zinc blende CdTe [No. 216], palladium dopant on a cadmium site (PdCd), M_tot = 3 μ_B at q = +1, M_tot = 2 μ_B at q = 0 by HISS (remark: such barriers missed their lab check, and real ones can be far lower) => ΔEb for e⁻ capture (Marcus), initial charge state +1 2.48 eV, ΔEb for hole capture, q = 0 (classical, from potential energy curves along the configuration coordinate) 0.01 eV, Marcus barrier for hole capture in charge state 0 0.01 eV
the aqueous cleavage of the Si-Si bond of SiH2(SiH3)-SiH3 (a cluster model of silicon) by HF2⁻, 6 further explicit waters, etchant at 1 mol/L, associative path by PBE0-D3(BJ)/SMD//B3LYP-D4 (remark: this method missed its lab check; in ωB97M-V/SMD it lies below a neighboring minimum, so is no barrier from that side) => Gibbs energy ΔG of the 2-fold H-transfer transition state TS4 referenced to the separate reactants at 25 °C 105.0 kJ/mol
alpha-Al2O3, germanium dopant on an aluminum site (GeAl), M_tot = 0 μ_B at q = +1, M_tot = 1 μ_B at q = 0 by DFT (r2SCAN) (remark: one charge is never the lowest (negative U); this method missed its lab check) => trap level Et − Ev (+/0) 5.09 eV, trap depth Ec − Et (+/0) 2.06 eV
a Si dangling bond (backed by three Si) near the interface of HfSiO4 on Si(001), 0.6 Å into the Si from interface 1, the upper (001) face of Si against HfSiO4, total charge +1, reaction: Si-H + H in a bond of the channel → bare Si + H2 by r2SCAN + transition-state theory with a kT/h prefactor (remark: one path at one site in one model; the H2 is bound to the site; the reactants have a lower arrangement; the same calculation in HSE06 missed its lab check) => log10 kf (kf in s⁻¹, ZPE-corrected) at 125 °C 4.2, log10 kf (kf in s⁻¹, ZPE-corrected) at 400 °C 8.0